crystal, space group, case, functional, ΔH_f [eV atom⁻¹]
rhombohedral Sc2PTe2, R-3m, "two-dimensional crystal, number of layers: 1", r²SCAN+D3(BJ), -1.25